DFT results

Task: estimate the DFT (LDA) result for a neutral Rh vacancy (5-fold site) in Rh4NiSi2 (R-3m) (28-atom cell, from the pure elements) (remark: doubtful: it includes the strain energy of another functional's geometry).
Answer: formation enthalpy 0.9 eV

Task: estimate the r2SCAN+rVV10 result for a neutral palladium antisite on the nickel site (site 2 of 2) in Ni$_{3}$PdB$_{2}$ (No. 42) (supercell size: 36 atoms).
Answer: density of states within about 0.4 eV of the Fermi energy 0.542 states/eV per atom

Q: What does r2SCAN+rVV10 give for Li4PtO4 (I4/m) (remark: doubtful: a missing or small moment may come from starting with too little spin, or none)?
A: The density of states within about 0.4 eV of the Fermi energy is 0.630 states/eV per atom.

Q: What does DFT-HSE06 give for Pt$_{3}$Ru$_{4}$ (No. 139) (remark: doubtful: it includes the strain energy of another functional's geometry)?
A: The E$_{form}$ is 0.0 eV/atom.

Q: What does PET-OMat-S (machine-learned potential) give for In$_{2}$Ni$_{4}$La$_{3}$ (No. 12)?
A: The volume per atom is 22 A^3/atom.

Task: estimate the DFT (LDA) result for MoVCrO$_{7}$ (No. 2).
Answer: calculated widest band gap in the vicinity of the Fermi level 0.912 eV and calculated occupied-unoccupied gap 0.912 eV

Task: estimate the DFT-r2SCAN result for a (10-10)-oriented surface of ZnRh$_{2}$Y$_{3}$Mg$_{3}$ (No. 189) (6.4 Å slab).
Answer: specific surface energy 1.2 J/m2

Q: What does DFT-r2SCAN give for the (001) surface of CuPtSb (Cmce) (9.7 Å film)?
A: The specific surface energy is 1.3 J/m2.

Q: What does N12 give for Mo$_{3}$Rb$_{2}$As$_{3}$ (No. 187)?
A: The density of states within about 0.4 eV of the Fermi energy is 0.549 states/eV per atom.

Task: estimate the DFT-HSE06 result for a (100) thin film of CaK$_{2}$Br$_{4}$ (approximately 12 Å thick, indexed in the ordered unit cell, with I on the outermost Br sites).
Answer: valence band maximum below the vacuum level 6.7 eV

Task: estimate the DFT-r2SCAN result for a germanium-for-indium substitution (site 3 of 4) in In$_{3}$N$_{2}$P (No. 146) (site fraction 1/12).
Answer: calculated occupied-unoccupied gap 0.000 eV

Task: estimate the DFT-r2SCAN result for a (110)-oriented surface of BiIrP (No. 14) (8.6 Å slab).
Answer: specific surface energy 1.3 J/m2

Task: estimate the DFT-r2SCAN result for TaSi (No. 62).
Answer: a-axis lattice constant 6.410 Å, b-axis lattice constant 3.821 Å, unit-cell edge length c 4.951 Å, density 11.45 g cm⁻³, mean distance to the closest neighbouring atom 2.493 Å and avg. distance from Ta to its 7 NNs 2.637 Å

Task: estimate the rVV10 result for At$_{2}$Br (No. 5) (remark: without LO-TO splitting).
Answer: highest-frequency Γ mode without LO–TO splitting 148 cm^-1

Task: estimate the HISS result for a (11-20)-oriented surface of ZnMn$_{2}$C (No. 166) (8.4 Å slab) (remark: doubtful).
Answer: E$_{vac}$ − E$_{F}$ 4.1 eV

Q: What does LDA+SOC give for Mo$_{3}$Ta$_{2}$ (No. 123)?
A: The density of states within about 0.4 eV of the Fermi energy is 0.618 states/eV per atom.